Formula	Case	Method	Remark	Result
amorphous mixed oxide of indium, gallium and zinc in the atomic proportions 3:2:1	Zn atom (bonded to 4 O; 3.60 Å from the defect) at an O vacancy (charge 0; the missing O was bonded to 1 In, 1 Ga and 1 Zn; nearest metals Zn at 1.5 Å, Ga at 1.7 Å, In at 2.5 Å, In at 3.1 Å and Ga at 3.4 Å)	DFT (r2SCAN)	such values missed their lab check; a learned potential made the glass	⁶⁷Zn quadrupole coupling constant (C_Q) 24.1 MHz; EFG asymmetry parameter η 0.50
a-GaZnO (Ga:Zn = 1:1)	Zn atom (neighbours O at 1.95, 1.95 and 2.04 Å; H at 1.59 Å; nearest metal Zn at 2.98 Å; 1.59 Å from the defect) at interstitial H (charge -1; as H on metal; nearest metals Zn at 1.6 Å, Ga at 2.1 Å, Ga at 2.4 Å, Zn at 3.0 Å and Zn at 3.1 Å)	DFT (r2SCAN)	such values missed their lab check; a learned potential made the glass; usually not the lowest form at this charge	⁶⁷Zn quadrupole coupling constant (C_Q) -16.8 MHz; EFG asymmetry parameter η 0.35
a-InZnO (In:Zn = 1:5)	Zn atom (with a share of the trapped electrons; neighbours O at 1.95, 2.02 and 2.02 Å; nearest metal In at 2.55 Å; 4.16 Å from the defect) at interstitial H (charge -1; as a hydroxyl; nearest metals Zn at 2.4 Å, Zn at 2.4 Å, Zn at 2.7 Å, Zn at 2.7 Å and Zn at 3.0 Å)	HSE06 on r2SCAN geometries	such values missed their lab check; a learned potential made the glass; it may ionize in a larger cell; metals trap two of the electrons, and in HSE06 such forms are almost never as stable as charge +1; includes a lasting rearrangement of the glass	⁶⁷Zn quadrupole coupling constant (C_Q) 21.9 MHz; EFG asymmetry parameter η 0.18
a-InZnO (In:Zn = 2:1)	Zn atom (with a share of the trapped electrons; neighbours O at 1.92, 2.00 and 2.02 Å; nearest metal Zn at 2.41 Å; 1.82 Å from the defect) at an O vacancy with one H 3.7 Å away (charge -1; as H on metal; the missing O was bonded to 1 In and 2 Zn; the metals nearest to the vacant site are Zn at 1.7 Å, In at 1.8 Å, Zn at 1.8 Å, Zn at 3.0 Å and In at 3.4 Å)	DFT (r2SCAN)	such values missed their lab check; a learned potential made the glass; it may ionize in a larger cell; metals trap two of the electrons, and in HSE06 such forms are almost never as stable as charge +1	⁶⁷Zn quadrupole coupling constant (C_Q) -10.8 MHz; EFG asymmetry parameter η 0.55
a-InZnO (In:Zn = 1:3)	Zn atom (bonded to 4 O; 3.20 Å from the defect) at interstitial H (charge -1; as H on metal; nearest metals In at 1.8 Å, Zn at 2.5 Å, Zn at 2.6 Å, Zn at 2.7 Å and Zn at 3.2 Å)	LAK on r2SCAN geometries	such values missed their lab check; a learned potential made the glass; usually not the lowest form at this charge	⁶⁷Zn quadrupole coupling constant (C_Q) 19.6 MHz
a-GaZnO (Ga:Zn = 1:5)	Zn atom (bonded to 4 O; 3.93 Å from the defect) at interstitial H (charge +1; as a hydroxyl; nearest metals Zn at 2.4 Å, Zn at 2.5 Å, Zn at 2.6 Å, Zn at 2.8 Å and Zn at 2.8 Å)	DFT (r2SCAN)	such values missed their lab check; a learned potential made the glass	⁶⁷Zn quadrupole coupling constant (C_Q) 22.7 MHz; EFG asymmetry parameter η 0.27
amorphous In-Zn oxide (In:Zn = 1:2)	Zn atom (bonded to 4 O; 3.98 Å from the defect) at interstitial H (charge -1; as H on metal; nearest metals Zn at 1.6 Å, Zn at 1.7 Å, In at 2.8 Å, Zn at 2.8 Å and Zn at 3.3 Å)	LAK on r2SCAN geometries	such values missed their lab check; a learned potential made the glass; usually not the lowest form at this charge	⁶⁷Zn quadrupole coupling constant (C_Q) -10.3 MHz
a-GaZnO (Ga:Zn = 2:1)	Zn atom (bonded to 4 O; 3.22 Å from the defect) at interstitial H (charge -1; as a hydroxyl; nearest metals Ga at 2.5 Å, Ga at 2.5 Å, Ga at 2.6 Å, Ga at 3.0 Å and Ga at 3.1 Å)	LAK on r2SCAN geometries	such values missed their lab check; a learned potential made the glass; metals trap two of the electrons; includes a lasting rearrangement of the glass	⁶⁷Zn quadrupole coupling constant (C_Q) -27.8 MHz
amorphous In-Ga-Zn oxide (In:Ga:Zn = 2:1:3)	Zn atom (bonded to 4 O at 1.99 to 2.02 Å), defect-free, quenched sample 7	DFT (r2SCAN)	such values missed their lab check; a learned potential made the glass	⁶⁷Zn quadrupole coupling constant (C_Q) 18.8 MHz; EFG asymmetry parameter η 0.39
amorphous mixed oxide of indium, gallium and zinc in the atomic proportions 5:1:3	Zn atom (bonded to 5 O; 2.49 Å from the defect) at interstitial H (charge +1; as a hydroxyl; nearest metals Zn at 2.4 Å, Zn at 2.5 Å, Zn at 2.5 Å, In at 2.6 Å and In at 2.7 Å)	HSE06 on r2SCAN geometries	such values missed their lab check; a learned potential made the glass; the structure isn't a minimum in HSE06; includes a lasting rearrangement of the glass; the sign means little, as η is near 1	⁶⁷Zn quadrupole coupling constant (C_Q) 13.9 MHz
amorphous Ga-Zn oxide (Ga:Zn = 1:2)	Zn atom (bonded to 4 O; 2.74 Å from the defect) at interstitial H (charge -1; as H on metal; nearest metals Zn at 1.6 Å, Zn at 2.0 Å, Zn at 2.7 Å, Zn at 2.9 Å and Zn at 3.0 Å)	HSE06 on r2SCAN geometries	such values missed their lab check; a learned potential made the glass; usually not the lowest form at this charge; includes a lasting rearrangement of the glass	⁶⁷Zn quadrupole coupling constant (C_Q) 29.3 MHz
a-InZnO (In:Zn = 1:1)	Zn atom (bonded to 4 O; 2.64 Å from the defect) at interstitial H (charge -1; as a hydroxyl; nearest metals Zn at 2.4 Å, Zn at 2.5 Å, Zn at 2.6 Å, Zn at 2.8 Å and In at 3.3 Å)	HSE06 on r2SCAN geometries	such values missed their lab check; a learned potential made the glass; it may ionize in a larger cell; metals trap two of the electrons, and in HSE06 such forms are almost never as stable as charge +1; the sign means little, as η is near 1	⁶⁷Zn quadrupole coupling constant (C_Q) 13.9 MHz
amorphous mixed oxide of indium, gallium and zinc in the atomic proportions 2:1:2	Zn atom (bonded to 4 O; 1.92 Å from the defect) at an O vacancy (charge +2; the missing O was bonded to 1 In and 3 Zn; nearest metals Zn at 1.9 Å, Zn at 2.4 Å, Zn at 2.4 Å, In at 2.6 Å and Zn at 3.1 Å)	DFT (r2SCAN)	such values missed their lab check; a learned potential made the glass	⁶⁷Zn quadrupole coupling constant (C_Q) 27.0 MHz; EFG asymmetry parameter η 0.50
amorphous mixed oxide of indium, gallium and zinc in the atomic proportions 1:3:6	Zn atom (bonded to 4 O; 2.86 Å from the defect) at an O vacancy (charge +2; the missing O was bonded to 1 In and 3 Zn; nearest metals Zn at 2.0 Å, Zn at 2.0 Å, In at 2.4 Å, Zn at 2.5 Å and Zn at 2.9 Å)	DFT (r2SCAN)	such values missed their lab check; a learned potential made the glass	⁶⁷Zn quadrupole coupling constant (C_Q) -30.9 MHz; EFG asymmetry parameter η 0.77
amorphous In-Ga-Zn oxide (In:Ga:Zn = 2:3:1)	Zn atom (bonded to 4 O; 2.63 Å from the defect) at interstitial H (charge +1; as a hydroxyl; nearest metals Ga at 2.6 Å, Zn at 2.6 Å, In at 2.7 Å, In at 2.7 Å and In at 2.7 Å)	DFT (r2SCAN)	such values missed their lab check; a learned potential made the glass; the structure isn't a minimum in HSE06; includes a lasting rearrangement of the glass; the sign means little, as η is near 1	⁶⁷Zn quadrupole coupling constant (C_Q) -33.8 MHz; EFG asymmetry parameter η 0.93
amorphous In-Ga-Zn oxide (In:Ga:Zn = 1:1:4)	Zn atom (bonded to 4 O; 3.41 Å from the defect) at an O vacancy holding one H (charge -1; as H on metal; the missing O was bonded to 2 Ga and 2 Zn; nearest metals Zn at 1.3 Å, Ga at 1.9 Å, Ga at 2.4 Å, Zn at 2.5 Å and Zn at 2.9 Å)	DFT (r2SCAN)	such values missed their lab check; a learned potential made the glass; metals trap two of the electrons, and in HSE06 such forms are almost never as stable as charge +1	⁶⁷Zn quadrupole coupling constant (C_Q) -9.2 MHz; EFG asymmetry parameter η 0.58